Calculated properties

1. orthorhombic SrEr₂S₄ [#62]: HSE ion-clamped dielectric constant 5.28, refr. index 2.30, linear birefringence 0.066, normal-incidence reflectivity from ε∞ 0.155, electronic polarizability 23.6 Å³ per formula unit
2. monoclinic MgZn₂SeO₆ [#15]: r²SCAN ion-clamped dielectric constant 3.90, ε_ion 7.69, refr. index 1.97, linear birefringence 0.014, normal-incidence reflectivity from ε∞ 0.107, electronic polarizability 12.4 Å³ per formula unit
3. monoclinic vaterite (calcium carbonate) [#15]: HSE ion-clamped dielectric constant 2.52, refr. index 1.59, linear birefringence 0.108, normal-incidence reflectivity from ε∞ 0.051, electronic polarizability 5.02 Å³ per formula unit; vs experimental value: CaCO3 (R-3c): size of the birefringence 0.172 (chalk pigment); CaCO3 (calcite): refractive index 1.658 (at 589 nm, one index of a birefringent crystal); CaCO3 (calcite, R-3c): electronic permittivity 2.182 (along c, extrapolated from visible refractive index, refractive index dispersion)
4. triclinic LiBeBO₃ [#2]: r²SCAN ion-clamped dielectric constant 2.62, ε_ion 3.22, refr. index 1.62, linear birefringence 0.079, normal-incidence reflectivity from ε∞ 0.056, electronic polarizability 4.23 Å³ per formula unit
5. NdCuO2 [R-3m]: r²SCAN ion-clamped dielectric constant 4.64, ε_ion 6.98, refr. index 2.16, linear birefringence 0.145, normal-incidence reflectivity from ε∞ 0.134, electronic polarizability 9.02 Å³ per formula unit
6. scacchite (manganese dichloride): HSE ion-clamped dielectric constant 3.15, refr. index 1.77, linear birefringence 0.139, normal-incidence reflectivity from ε∞ 0.078, electronic polarizability 6.83 Å³ per formula unit; vs experimental value: refractive index 1.708 (scacchite, at 589 nm, in the basal plane)
7. orthorhombic perovskite NaCoF₃: HSE ion-clamped dielectric constant 2.18, refr. index 1.48, linear birefringence 0.004, normal-incidence reflectivity from ε∞ 0.037, electronic polarizability 3.94 Å³ per formula unit; vs experimental value: refractive index 1.455 (at 589 nm)
8. layered perovskite LiLaTiO₄: HSE ion-clamped dielectric constant 4.23, refr. index 2.06, linear birefringence 0.048, normal-incidence reflectivity from ε∞ 0.120, electronic polarizability 10.6 Å³ per formula unit
9. triclinic KNp(SO₄)₂ [#2]: HSE ion-clamped dielectric constant 2.81, refr. index 1.68, linear birefringence 0.070, normal-incidence reflectivity from ε∞ 0.064, electronic polarizability 14.3 Å³ per formula unit
10. InZr2(PO4)3 [R-3c]: HSE ion-clamped dielectric constant 3.05, refr. index 1.75, linear birefringence 0.053, normal-incidence reflectivity from ε∞ 0.074, electronic polarizability 26.0 Å³ per formula unit
11. trigonal barium cadmium tantalate [#164]: r²SCAN ion-clamped dielectric constant 4.37, ε_ion 41.1, refr. index 2.09, linear birefringence 0.023, normal-incidence reflectivity from ε∞ 0.125, electronic polarizability 27.6 Å³ per formula unit
12. CrPSeS3 [C2/m]: HSE ion-clamped dielectric constant 6.52, refr. index 2.55, linear birefringence 0.659, normal-incidence reflectivity from ε∞ 0.191, electronic polarizability 19.4 Å³ per formula unit
13. orthorhombic Sr₂ZnSnS₅ [#36]: HSE ion-clamped dielectric constant 5.62, refr. index 2.37, linear birefringence 0.111, normal-incidence reflectivity from ε∞ 0.165, electronic polarizability 30.4 Å³ per formula unit
14. tetragonal Al₂AsP [#115]: HSE ion-clamped dielectric constant 7.68, refr. index 2.77, linear birefringence 0.003, normal-incidence reflectivity from ε∞ 0.221, electronic polarizability 14.3 Å³ per formula unit
15. Ba6Sc2W3O18 [R-3m]: HSE ion-clamped dielectric constant 4.27, refr. index 2.07, linear birefringence 0.060, normal-incidence reflectivity from ε∞ 0.121, electronic polarizability 50.8 Å³ per formula unit
16. triclinic BaLaNiNbO₆ [#1]: HSE ion-clamped dielectric constant 4.68, refr. index 2.16, linear birefringence 0.035, normal-incidence reflectivity from ε∞ 0.135, electronic polarizability 17.2 Å³ per formula unit
17. orthorhombic Ti₃GeO₈ [#21]: r²SCAN ion-clamped dielectric constant 5.42, ε_ion 22.3, refr. index 2.33, linear birefringence 0.021, normal-incidence reflectivity from ε∞ 0.159, electronic polarizability 19.1 Å³ per formula unit
18. cubic BaSrAgBi [#216]: r2SCAN and r2SCAN+rVV10 ion-clamped dielectric constant 29.9, ε_ion 13.3, refr. index 5.47, linear birefringence 0.000, normal-incidence reflectivity from ε∞ 0.477, electronic polarizability 29.5 Å³ per formula unit
19. monoclinic CuAs₂O₆ [#12]: HSE ion-clamped dielectric constant 3.92, refr. index 1.98, linear birefringence 0.168, normal-incidence reflectivity from ε∞ 0.108, electronic polarizability 10.5 Å³ per formula unit
20. trigonal CaZnSnF₆ [#149]: r²SCAN (remark: has imaginary modes) ion-clamped dielectric constant 2.68, refr. index 1.64, linear birefringence 0.005, normal-incidence reflectivity from ε∞ 0.058, electronic polarizability 11.8 Å³ per formula unit, max. polar LO freq. 458 cm^-1
21. Ca5MnSe6 [C2/m]: r2SCAN+rVV10 and HSE06 ion-clamped dielectric constant 5.37, ε_ion 8.37, refr. index 2.32, linear birefringence 0.002, normal-incidence reflectivity from ε∞ 0.158, electronic polarizability 42.1 Å³ per formula unit
22. monoclinic IrSbS₄ [#12]: r2SCAN and r2SCAN+rVV10 ion-clamped dielectric constant 10.2, ε_ion 3.81, refr. index 3.19, linear birefringence 1.093, normal-incidence reflectivity from ε∞ 0.273, electronic polarizability 22.5 Å³ per formula unit
23. SrCaNF [R3m]: r²SCAN ion-clamped dielectric constant 4.15, ε_ion 14.5, refr. index 2.04, linear birefringence 0.188, normal-incidence reflectivity from ε∞ 0.117, electronic polarizability 8.34 Å³ per formula unit
24. monoclinic BaMnGaF₇ [#15]: r2SCAN+U and HSE06 ion-clamped dielectric constant 2.31, ε_ion 10.2, refr. index 1.52, linear birefringence 0.007, normal-incidence reflectivity from ε∞ 0.042, electronic polarizability 9.65 Å³ per formula unit